Calculations on the O_i–S_Ru defect pair in ruthenium metal (P6_3/mmc) (supercell size: 96 sites) with RPBE on rescaled r2SCAN geometries (remark: not checked against measurements; the interaction reaches far, so further shells and periodic images may matter; only an order of magnitude, with no vibrational entropy) yield a log10 of the equilibrium association constant K = [XY]/([X][Y]) in dilute solution at 100 °C (pair and free-solute concentrations per host atom) of 17.2 and a log10 of the equilibrium association constant K = [XY]/([X][Y]) in dilute solution at 400 °C (pair and free-solute concentrations per host atom) of 9.6.